Task: estimate the r²SCAN result for hexagonal CsAs4N3O6 (P6/mmm) (+5.4% shear strain between [1-100] and [11-20]).
Answer: effective mass of electrons 0.46 m0

Task: estimate the rVV10 result for monoclinic C22H8NiO6S12 (P21/c) (at 3 GPa) (remark: doubtful: the cell isn't fully relaxed).
Answer: effective mass of electrons 2.01 m0

Task: estimate the r²SCAN result for rhombohedral MgGa2GeO6 (R3) (on the lattice of MgGa2SnO6).
Answer: effective mass of electrons 0.26 m0

Experiment gives unstrained CdS (wurtzite, P63mc) an electron mass of 0.21 m_e (300 K).
Q: What does GGA-PBEsol give for wurtzite cadmium(II) sulfide (P63mc) (+1% uniaxial strain along [1-100], other dimensions held)?
A: The effective mass of electrons is 0.12 m0.